Computed values

formula; symmetry; theory; result
Mg4Pd2PtAu; R-3m; DFT (r2SCAN); "field gradient Vzz (Pt) -1.14 ×10²¹ V/m²; field gradient's asymmetry (Pt) 0.00"
VPd6Ag5; Cmmm, No. 65; DFT (r2SCAN); "field gradient Vzz (V) -1.82 ×10²¹ V/m²; field gradient's asymmetry (V) 0.93; quadrupole coupling size (V) 2.29 MHz; highest NQR line (V) 0.445 MHz"
Ba3ZnIr2O9; P63/mmc; DFT (r2SCAN); "field gradient Vzz (Ir) 20.6 ×10²¹ V/m²; field gradient's asymmetry (Ir) 0.02"
Ba2AuGa3Al4; P-4m2, No. 115; DFT (r2SCAN); "field gradient Vzz (Au) -13.7 ×10²¹ V/m²; field gradient's asymmetry (Au) 0.00"
La7Cu3; P6_3mc, No. 186; DFT (r2SCAN); "field gradient Vzz (Cu) 5.82 ×10²¹ V/m²; field gradient's asymmetry (Cu) 0.03; quadrupole coupling size (Cu) 31.0 MHz; highest NQR line (Cu) 15.5 MHz"
AuIn; P6_3/mmc, No. 194; DFT (r2SCAN); "field gradient Vzz (Au) -20.7 ×10²¹ V/m²; field gradient's asymmetry (Au) 0.00; quadrupole coupling size (Au) 274 MHz; highest NQR line (Au) 137 MHz"
Au2HfGa; I4/mmm, No. 139; DFT (r2SCAN); "field gradient Vzz (Au) -0.81 ×10²¹ V/m²; field gradient's asymmetry (Au) 0.00; quadrupole coupling size (Au) 10.7 MHz; highest NQR line (Au) 5.35 MHz; field gradient Vzz (Hf) 4.45 ×10²¹ V/m²"
SrAu2In5; Immm, No. 71; DFT (r2SCAN); "field gradient Vzz (Au) -7.78 ×10²¹ V/m²; field gradient's asymmetry (Au) 0.73"